F/α-cristobalite SiO₂(101) at a coverage of 4.9 nm⁻², etch step (*O)3SiF + HF(g) + H2O(g) → (*O)2SiF2 + *OH + H2O(g) (HF breaking the Si-O back bond, with H2O as the proton's relay), 1.63 nm² cell
functional: HSE06-D3(BJ)//r2SCAN+rVV10 with a CCSD(T) cluster correction
remark: r2SCAN+rVV10 missed its lab check on barriers; a better way to the gas may need less; a lower path may exist
overall activation barrier including desorption (largest uphill energy difference from any state to a later one): 1.11 eV